DFT results

With DFT (r2SCAN), we obtain for aluminium nitride [No. 216] (+3% shear deformation between [110] and [001]) a hole conductivity effective mass (directional harmonic mean) of 0.719 m₀, a strain-induced change in total energy of 5.742 meV atom⁻¹ and a shearing stress (τ) of 5.957 GPa.
Calculations on C32H30O8S2 [P-1] (at 1.5 GPa) with DFT (LDA) yield a hole conductivity effective mass (directional harmonic mean) of 5.151 m₀.
With HSE06+D3, we obtain for C<sub>2</sub>H<sub>7</sub>N<sub>3</sub>O<sub>2</sub> [No. 2] ((010)-plane biaxial strain: +2.4%, cell clamped out of plane) (remark: doubtful) a hole conductivity effective mass (directional harmonic mean) of 3.970 m₀.
Calculations on Ca<sub>2</sub>MnSbO<sub>6</sub> [No. 12] (+2.4% shear deformation between [001] and [010]) with r2SCAN+rVV10 (remark: not the ground state) yield a hole conductivity effective mass (directional harmonic mean) of 1.399 m₀, a largest single-site spin moment (m<sub>max</sub>) of 3.407 Bohr magnetons, a strain-induced change in total energy of 1.700 meV atom⁻¹ and a shearing stress (τ) of 1.939 GPa.
With mBJ, we obtain for ordered Ga<sub>0.2</sub>Al<sub>0.8</sub>N [No. 87] (uniaxial strain ε = -3% along [100]) a hole conductivity effective mass (directional harmonic mean) of 0.660 m₀.
With BLYP+D3(BJ), we obtain for RbB3S5 [P1] (on the lattice of KB3S5) (remark: doubtful) a hole conductivity effective mass (directional harmonic mean) of 2.537 m₀.
With DFT (r2SCAN), we obtain for GeS2 [I-42d] (+2% biaxial strain in the (100) plane, other dimensions held) (remark: doubtful) a hole conductivity effective mass (directional harmonic mean) of 1.396 m₀.
Calculations on Zn4Cd6SeSTe8 [P1, no. 1] (-0.5% equibiaxial strain in (001)) with DFT (PBEsol) yield a hole conductivity effective mass (directional harmonic mean) of 0.160 m₀, a strain-induced change in total energy of 0.370 meV atom⁻¹ and a half-trace of the in-plane stress tensor (compression negative) of -0.319 GPa.
Calculations on Cd<sub>5</sub>ZnS<sub>3</sub>Se<sub>3</sub> [No. 156] ((10-10) in-plane biaxial strain of -2.25%) with DFT (r2SCAN) yield a hole conductivity effective mass (directional harmonic mean) of 0.343 m₀, a strain-induced change in total energy of 7.000 meV atom⁻¹ and a half-trace of the in-plane stress tensor (compression negative) of -1.777 GPa.
With DFT (PBEsol), we obtain for PbGe<sub>3</sub>Te<sub>4</sub> [No. 166] a hole conductivity effective mass (directional harmonic mean) of 0.047 m₀.
Calculations on Na2TlSbO4 [I-42m] with DFT (PBEsol) yield a hole conductivity effective mass (directional harmonic mean) of 1.661 m₀.
With DFT (PBEsol), we obtain for CaTiO3 [P4/mbm] a hole conductivity effective mass (directional harmonic mean) of 1.103 m₀ and a 50th-percentile optical transition energy of 5.532 eV.
With DFT (r2SCAN), we obtain for Hf<sub>2</sub>PtNiGe<sub>2</sub> [No. 160] (using the Ti<sub>2</sub>PtNiGe<sub>2</sub> cell parameters) a hole conductivity effective mass (directional harmonic mean) of 0.552 m₀, a G<sub>H</sub> of 93.78 GPa, a Hill-averaged Young's modulus of 248.6 GPa, a c<sub>11</sub> of 361.4 GPa and a c<sub>12</sub> of 180.4 GPa.
With TASK, we obtain for Ag<sub>2</sub>ZnSiSeTe<sub>3</sub> [No. 8] a hole conductivity effective mass (directional harmonic mean) of 0.310 m₀.
Calculations on Zn<sub>2</sub>Cd<sub>3</sub>S<sub>3</sub>Se<sub>2</sub> [No. 44] with DFT (r2SCAN) yield a hole conductivity effective mass (directional harmonic mean) of 0.360 m₀.
Calculations on NaCaLuH<sub>6</sub> [No. 174] with optB86b-vdW yield a hole conductivity effective mass (directional harmonic mean) of 1.591 m₀.
With r2SCAN+D3(BJ), we obtain for Sn<sub>3</sub>Si<sub>2</sub>GeN<sub>8</sub> [No. 8] (at 10 GPa) a hole conductivity effective mass (directional harmonic mean) of 0.709 m₀.
With DFT (r2SCAN), we obtain for Pb<sub>2</sub>Hf<sub>2</sub>ZrO<sub>8</sub> [No. 12] (at 10 GPa) a hole conductivity effective mass (directional harmonic mean) of 0.751 m₀ and a 50th-percentile optical transition energy of 7.791 eV.
With hybrid DFT (HSE06), we obtain for CuGaSi<sub>2</sub>O<sub>6</sub> [No. 146] (remark: doubtful) a hole conductivity effective mass (directional harmonic mean) of 4.142 m₀.
With optB88-vdW, we obtain for C<sub>4</sub>H<sub>10</sub>Se [No. 1] (using the C<sub>4</sub>H<sub>10</sub>S cell parameters) a hole conductivity effective mass (directional harmonic mean) of 3.120 m₀.
With SCAN, we obtain for LaHfPO6 [P312] a hole conductivity effective mass (directional harmonic mean) of 1.185 m₀.
With DFT (r2SCAN), we obtain for ScGaAl<sub>2</sub>N<sub>4</sub> [No. 12] a hole conductivity effective mass (directional harmonic mean) of 0.535 m₀.
Calculations on CrRhF<sub>6</sub> [No. 163] with DFT (r2SCAN) yield a hole conductivity effective mass (directional harmonic mean) of 4.458 m₀ and a largest single-site spin moment (m<sub>max</sub>) of 2.838 Bohr magnetons.
With DFT (r2SCAN), we obtain for CsHgInCl<sub>6</sub> [No. 149] (remark: doubtful) a hole conductivity effective mass (directional harmonic mean) of 4.699 m₀.